Calculated properties

Formula; Space group; Method; Result
IrRuCaB2; I-4m2; r2SCAN; "interband ε2 (0.5 eV) 0.04; interband ε2 (0.75 eV) 1.6; interband ε2 (1 eV) 7.0; interband ε2 (1.25 eV) 6.3; interband ε2 (1.5 eV) 4.7; interband ε2 (2 eV) 9.2"
ZnIr2Sc2; C2/c; r2SCAN; "electrons per atom (filled shells, Sc 3d) 1.8; band centre from the Fermi level (filled shells, Sc 3d) -2.59 eV; electrons per atom (filled shells, Ir 5d) 8.2; band centre from the Fermi level (filled shells, Ir 5d) -2.94 eV; electrons per atom (filled shells, Zn 3d) 9.9; band centre from the Fermi level (filled shells, Zn 3d) -7.29 eV"
SnMgK2S4; I-4; HSE06; calculated band gap 3.6 eV
ZrTeS4; P2/m; r²SCAN+rVV10; volume 24 Å³ per atom
Pt3RhB2; C2/m; r2SCAN; "plasma frequency 5.43 eV; rms Fermi velocity 6.48 ×10⁵ m/s; resistivity times mean free path 12.0 ×10⁻¹⁶ Ω m²; lowest plasma frequency 4.95 eV; highest plasma frequency 5.68 eV; resistivity times mean free path along best axis 11.1 ×10⁻¹⁶ Ω m²"
BaMnCm2S5; I4/mcm; r2SCAN; "energy above hull 26 meV/atom; cohesive energy 5.13 eV/atom; density 6.72 g/cm³; net moment 0.00 μB per formula unit; formation energy with spin-orbit coupling -2.045 eV/atom"
SnIrBa2N; P4/mmm; r²SCAN+rVV10; "states at the Fermi level per eV per atom of its element (Ba 5d) 0.25; states at the Fermi level per eV per atom of its element (Ir 5d) 0.67; states at the Fermi level per eV per atom of its element (Sn 5s) 0.054; states at the Fermi level per eV per atom of its element (Sn 5p) 1.60; states at the Fermi level per eV per atom of its element (N 2p) 0.23"
Ga5CuPd; C2/c; r2SCAN; "mean Bader basin volume (Pd) 19.4 Å³; mean Bader basin volume (Cu) 15.2 Å³; mean Bader basin volume (Ga) 16.2 Å³"
Th2AcRb3Te6; C2/m; r²SCAN+rVV10; formation energy -1.5 eV per atom
CrCaKBr6; P-31c; r²SCAN+U+rVV10; mean spins with what they induce (Cr) 3 μB
Au3P; Pmmn; r2SCAN; "permittivity at 633 nm (ε1) -4.0; permittivity at 633 nm (ε2) 27"
Zn5PdIr2Mg2; P4/mbm; r2SCAN; formation energy -0.3 eV per atom
TiPaLi2S4; P2/m; r2SCAN; states at Fermi level with spin-orbit coupling 0.04 per eV per atom
LaGdO2I2; P4mm; HSE06; calculated band gap 4.5 eV
Zn4Pd15Sc; P4/mmm; r2SCAN; "mean Bader charge (Sc) 1.67 e; mean Bader charge (Pd) -0.26 e; mean Bader charge (Zn) 0.57 e"
Al11Hf5; P4mm; r2SCAN; calculated band gap with spin-orbit coupling 0.00 eV